Computed values

With DLPNO-CCSD(T)/CBS//B3LYP-D4 plus ωB97M-V/SMD solvation, we obtain for H$_3$O⁺-mediated Si–O bond hydrolysis in Si(OH)$_2$F–OSiH$_3$ (SiO$_2$ cluster model) in aqueous solution (1 M etchant, 3 more waters treated explicitly, associative channel) (remark: this method missed its lab check; probably too high, as the hydronium must stay beside the bond) a Gibbs energy of the reactant complex relative to the separated reactants (25 °C) of 35.1 kJ/mol, a Gibbs energy of the first intermediate relative to the separated reactants (adduct, 25 °C) of 66.5 kJ/mol, a Gibbs energy of the second transition state relative to the separated reactants (2 H transfers, 25 °C) of 95.5 kJ/mol, a Gibbs energy of the second intermediate relative to the separated reactants (adduct, 25 °C) of 86.6 kJ/mol, a Gibbs energy of the third transition state relative to the separated reactants (Si-O breaks, 25 °C) of 87.3 kJ/mol and a Gibbs energy of the product complex relative to the separated reactants (25 °C) of 60.3 kJ/mol. Calculations on the GeHCl$_2$ + H channel of gas-phase GeH$_2$Cl$_2$ dissociation with CCSD(T)//ωB97X-D3(BJ) (remark: not checked against measurements) yield a bond dissociation energy at 0 K of 3.48 eV. Calculations on the reaction CoCl* + H* → Co* + HCl* on Si-terminated CoSi2(111) precovered with 8.1 Cl per nm² (1.12 nm² cell) with r2SCAN+rVV10//rev-vdW-DF2 (remark: the same calculation in rev-vdW-DF2 missed its lab check on clean surfaces' barriers; the layer rearranges into a higher form than its reference, and a lower one may exist; the surface itself rearranges; only an estimate, as no saddle converged) yield an activation barrier from the separately adsorbed reactants of 1.69 eV. Calculations on the etch step *AsH + HF(g) → F (on 2 Ga) + *AsH-H (HF splitting its H-F bond) on GaAs(100)-(2×2), ending in As dimers with one H each (A = 1.28 nm² per surface cell) with r2SCAN+rVV10 yield a As-H distance at the transition state (a bond that the reaction forms) of 1.74 Å, a F-H distance at the transition state (a bond that the reaction breaks) of 1.15 Å and a lower bound on the transition state's imaginary frequency of 291 cm-1. With r2SCAN, we obtain for an O atom (bonded to 1 In, 1 Ga and 2 Zn; 3.03 Å from the defect) at an O vacancy (charge 0; the missing O was bonded to 1 In, 1 Ga and 2 Zn; nearest metals Ga at 1.5 Å, In at 1.9 Å, Zn at 2.4 Å, Zn at 2.5 Å and Zn at 3.6 Å) in amorphous InGaZnO4 of low density (5.24 g/cm³) (remark: such values missed their lab check; a learned potential made the glass) a quadrupole coupling C_Q of ¹⁷O of 4.08 MHz and a field-gradient asymmetry η of 0.15. Calculations on the short-circuited TaN(111)/wz-Zn$_{0.67}$Mg$_{0.33}$O(0001)/TaN(111) heterostructure with each electrode terminated by its Ta plane (rock-salt TaN contacts strained to fit a film 8 cation layers thick, ordered alloy with the less common cation in zigzag chains, single polarization domain) with PBEsol with a finer k-mesh on r2SCAN+rVV10 geometries (remark: the same calculation in HSE06 missed its lab check; an interface reacted; carriers spilled into the film in r2SCAN+rVV10, so barriers and fields reflect a pinned band edge, not the interface) yield an electron barrier (interface that the polarization points away from) of -0.22 eV, an electron barrier (interface that the polarization points toward) of -0.63 eV, a hole barrier (interface that the polarization points away from) of 1.84 eV and a hole barrier (interface that the polarization points toward) of 2.26 eV. Calculations on the mean line of the regular O atoms 3 to 5.5 Å from the metal in the monoclinic ZrO2(010) in a stack of monoclinic ZrO$_2$(010) slab contacted on both sides by TiN(001), with a surplus of 5.5 O atoms nm⁻² with r2SCAN ΔSCF (remark: one small model of the interface; the oxide's binding energies are probably too high) yield a core-level O 1s binding energy (from the Fermi level, calibrated to one measured line) of 530.52 eV. With transition-state theory on ωB97M-V//r2SCAN+rVV10, we obtain for the reaction O-H* + MoO2Br2 → O-MoOBr2(OH)* on methylated a-SiO$_2$ representing SiOCH, with surface densities of 2.8 nm⁻² for Si-CH$_3$ and 1.4 nm⁻² for OH (1.45 nm² periodic slab, gas held at 10 Pa) (remark: r2SCAN+rVV10 missed its lab check on sticking probabilities; one patch of a glass that a learned potential made; the product can fall back, so it assumes a further step that takes 1 s; the slab may have a lower form; with estimated vibrations) a log10 of the net rate per site in s⁻¹, ignoring competing reactions (150 °C) of -9.1, a log10 of the net rate per site in s⁻¹, ignoring competing reactions (250 °C) of -10.1, a log10 of the net rate per site in s⁻¹, ignoring competing reactions (350 °C) of -10.8 and a log10 of the net rate per site in s⁻¹, ignoring competing reactions (450 °C) of -11.3. Calculations on wz-Al$_{0.67}$Sc$_{0.33}$N with a cation-site La concentration of 16.7% ((0001) film, biaxial strain ε = -1%, one Al$_{24}$Sc$_{16}$La$_8$N$_{48}$ quasirandom cell, no domain walls) with r2SCAN (remark: not checked against measurements) yield an elastic constant C11 of 211 GPa, an elastic constant C12 of 126 GPa, an elastic constant C13 of 116 GPa, an elastic constant C33 of 211 GPa and an elastic constant C44 of 66 GPa. Calculations on randomly placed F atoms on Ir sites in IrAl (space group Pm-3m) (2.8 per 100 lattice sites, or 6% of the Ir sites) with PBEsol (remark: many defects may have changed form on relaxing) yield a shortest distance from F to the nearest F of 2.15 Å, a shortest distance from F to the nearest Ir of 2.46 Å, a shortest distance from F to the nearest Al of 1.91 Å, a shortest distance from Ir to the nearest Ir of 2.86 Å, a shortest distance from Ir to the nearest Al of 2.47 Å and a shortest distance from Al to the nearest Al of 2.67 Å. Calculations on water attack facilitated by H$_3$PO$_4$(aq) on the SiN_x model cluster Si(NH$_2$)$_2$(OH)-N(SiH$_3$)$_2$ with rupture of the Si–N bond (1 M etchant, 3 more waters treated explicitly, associative channel) with PBE0-D3(BJ)/SMD//B3LYP-D4 (remark: this method missed its lab check) yield a Gibbs energy of the reactant complex relative to the separated reactants (25 °C) of -9.0 kJ/mol, a Gibbs energy of the first transition state relative to the separated reactants (Si-O forms, 25 °C) of 0.6 kJ/mol, a Gibbs energy of the first intermediate relative to the separated reactants (adduct, 25 °C) of -32.9 kJ/mol, a Gibbs energy of the second transition state relative to the separated reactants (H transfer, 25 °C) of -16.9 kJ/mol, a Gibbs energy of the second intermediate relative to the separated reactants (adduct, 25 °C) of -56.8 kJ/mol and a Gibbs energy of the third transition state relative to the separated reactants (Si-O forms, 25 °C) of -35.2 kJ/mol. Calculations on gaseous RuFCl3 (name: trichlorofluororuthenium) with B2GP-PLYP-D3(BJ)//ωB97X-D3(BJ) (remark: not checked against measurements; a ground state's spin is unsure) yield a vertical ionization energy of 9.64 eV, an adiabatic ionization energy of 9.62 eV, a vertical electron affinity of 2.71 eV and an adiabatic electron affinity of 4.21 eV. With r2SCAN-D4//ωB97X-D3(BJ), we obtain for the gas-phase dissociation SBr2 → SBr + Br (remark: not checked against measurements) a bond dissociation energy at 0 K of 2.10 eV. With r2SCAN, we obtain for an O atom (bonded to 1 In, 2 Ga and 1 Zn; 3.73 Å from the defect) at interstitial H (charge +1; as a hydroxyl; nearest metals Zn at 2.2 Å, Ga at 2.4 Å, Zn at 2.4 Å, In at 2.6 Å and In at 2.8 Å) in amorphous In-Ga-Zn oxide (In:Ga:Zn = 2:1:1) (remark: not checked against measurements; a learned potential made the glass; without the cell's charged background, about 0.2 eV higher per unit of positive charge; with the core hole its sign may differ) an initial-state O 1s binding-energy shift (relative to its element's mean in the defect-free film) of 0.47 eV and an initial-state O 1s binding-energy shift (relative to the same atom without the defect) of 0.07 eV. Calculations on gaseous Ti(CF3)(OMe)3 (name: trimethoxo(trifluoromethyl)titanium) with binary-encounter-Bethe (BEB) theory on Hartree-Fock orbitals with an ωB97M-V threshold (remark: not checked against measurements; Hartree-Fock's electronic state may differ from DFT's) yield a total electron-impact ionization cross section at 100 eV of 19.3 Å², a total electron-impact ionization cross section at 200 eV of 16.8 Å², a total electron-impact ionization cross section at 500 eV of 10.6 Å² and a total electron-impact ionization cross section at 1000 eV of 6.65 Å². Calculations on an unsupported (001) nanosheet comprising 4 cationic layers of orthorhombic Pca21-Hf$_{0.5}$Zr$_{0.5}$O$_2$ (alternating hafnium and zirconium planes, polar c axis, 2 H$_2$O taken up for every 26 Å² of each face, faces designated by the polarization as cut) with LDA on r2SCAN+rVV10 geometries (remark: not checked against measurements; the film left that phase as it relaxed, and what it became depends on the search) yield an excess energy per surface area (mean of both faces, relative to the crystal and free H2O at 0 K) of -0.566 J/m² and an energy relative to the bulk monoclinic (P21/c) phase and free H2O at 0 K of -189.6 meV per cation. Calculations on the etch step (*Si)2SiF2 + F2(g) → (*Si)SiF3 + *SiF (F2 breaking the Si-Si back bond; once the site has reacted with 1 F2) on Si(111) terminated with one F per outermost Si atom (A = 1.15 nm² per surface cell) with r2SCAN+rVV10 (remark: not checked against measurements; an adsorbed atom ends beneath the surface; an adsorbed atom starts beneath the surface) yield a reaction energy (from the separated reactants to the product, at the best site found) of -7.60 eV. With r2SCAN, we obtain for the bcc W(110)/H/bcc W(110) junction with 3.5 H atoms per nm² (stack given from the bottom upwards, close-packed rows aligned) (remark: this method missed its lab check; an idealized interface) a work of separation (at the weakest cut) of 6.10 J/m². Calculations on the Mg-S pair (Mg on Cu's site and S on Cu's site) in Cu (space group Fm-3m) (108-site supercell, 4.40 Å apart, on lattice sites 4.37 Å apart, sharing 2 host neighbours) with PBEsol on rescaled r2SCAN geometries (remark: the same calculation in r2SCAN missed its lab check on indium's pairs in Cu and Ag) yield a binding energy (positive if they attract) of 0.008 eV. With ωB97M-V/C-PCM//B3LYP-D4, we obtain for the aqueous reaction H2O + H6O10Si6 (SMILES O[Si]12O[SiH]3O[SiH]4O[SiH](O3)O[SiH](O[SiH](O4)O1)O2) → H8O11Si6 (SMILES O[SiH]1O[SiH]2O[SiH](O1)O[SiH]1O[SiH](O2)O[Si](O)(O)O1) (purely implicit solvation in pure water, undissociated molecules at 1 M) (remark: checked against only a few measurements) a Gibbs energy of reaction at 25 °C of 13.8 kJ/mol. Calculations on tetragonal (P42/nmc) Hf$_{0.5}$Zr$_{0.5}$O$_2$ co-doped with La on 3.12% and Gd on 3.12% of the cation sites, with compensating vacancies on 1.56% of the O sites (stress-free, Hf$_{15}$Zr$_{15}$LaGdO$_{63}$ SQS supercell, one configuration) with LDA (remark: not checked against measurements; the tetragonal cell is distorted, and is tetragonal only on average; the cell is held, and may deform if free) yield a mean optical permittivity of 5.31. With r2SCAN on r2SCAN+rVV10 geometries, we obtain for a surface Co atom (bonded to 9 Co, and to N and Si of the adsorbate; 0.2 Å above the adsorbate-free surface's top heavy atom; one of 2 alike) beside reacted SiH(NMe2)3 (split into C6H18N3Si (on Co) and H (on Co)) on bare Co(0001) (coverage 1.19 per nm²) (remark: other products may be lower) a Bader charge of Co (ground state) of 0.11 e, a Bader charge of Co (with the core hole, counting its charge) of 0.01 e, a local spin moment of Co (ground state) of 1.77 μB and a local spin moment of Co (with the core hole) of 0.50 μB. Calculations on bis(acetylacetonato)dioxomolybdenum adsorbed on amorphous TiO$_2$ surface bearing 4.1 OH groups per nm² (1.46 nm² periodic slab, gas held at 10 Pa) with transition-state theory on rev-vdW-DF2//r2SCAN+rVV10 (remark: not checked against measurements; a lower, reacted state exists; one patch of a glass that a learned potential made) yield a log10 of the equilibrium fractional coverage by the intact molecule, ignoring reactions (250 °C) of -2.8. With PBEsol, we obtain for the H interstitial ($\mathrm{H_{i}}$) in GaN (charge state +1) (remark: rough, as an atom is too loosely held to be harmonic) an on-site force constant of H (softest direction) of 1.1 eV/Å², an on-site force constant of H (intermediate direction) of 1.1 eV/Å² and an on-site force constant of H (stiffest direction) of 42.5 eV/Å².